DFT results

[LAK on r2SCAN geometries] In-Ga-Zn oxide (amorphous, 1:3:6 metal atomic ratio), Zn atom (with a share of the trapped electrons; neighbours O at 2.02, 2.02 and 2.08 Å; nearest metal Ga at 2.46 Å; 1.74 Å from the defect) at an O vacancy (charge 0; the missing O was bonded to 1 Ga and 3 Zn; nearest metals Ga at 1.4 Å, Zn at 1.7 Å, Zn at 1.8 Å, Zn at 2.5 Å and Zn at 3.5 Å) (remark: such values missed their lab check; a learned potential made the glass): ⁶⁷Zn C_Q = 24.3 MHz, quadrupolar asymmetry parameter η_Q = 0.45
[LAK on r2SCAN geometries] In-Ga-Zn oxide (amorphous, 1:3:2 metal atomic ratio), Zn atom (bonded to 5 O; to 4 O without the defect; 2.46 Å from the defect) at interstitial H (charge +1; as a hydroxyl; nearest metals Ga at 2.3 Å, Ga at 2.4 Å, Zn at 2.5 Å, Zn at 2.9 Å and Ga at 3.1 Å) (remark: such values missed their lab check; a learned potential made the glass; includes a lasting rearrangement of the glass; the sign means little, as η is near 1): ⁶⁷Zn C_Q = 8.6 MHz
[LAK on r2SCAN geometries] amorphous In-Zn-O with In:Zn = 1:3, Zn atom (bonded to 4 O; 3.37 Å from the defect) at an O vacancy (charge +2; the missing O was bonded to 4 Zn; nearest metals Zn at 1.5 Å, Zn at 1.9 Å, Zn at 2.8 Å, Zn at 2.9 Å and Zn at 3.0 Å) (remark: such values missed their lab check; a learned potential made the glass; includes a lasting rearrangement of the glass): ⁶⁷Zn C_Q = 17.7 MHz
[HSE06 on r2SCAN geometries] In-Ga-Zn oxide (amorphous, 3:1:1 metal atomic ratio), Zn atom (bonded to 4 O; 3.17 Å from the defect) at an O vacancy (charge 0; the missing O was bonded to 2 In and 2 Zn; nearest metals In at 1.6 Å, In at 1.8 Å, Zn at 2.3 Å, Zn at 2.5 Å and Zn at 3.2 Å) (remark: such values missed their lab check; a learned potential made the glass; includes a lasting rearrangement of the glass): ⁶⁷Zn C_Q = 18.3 MHz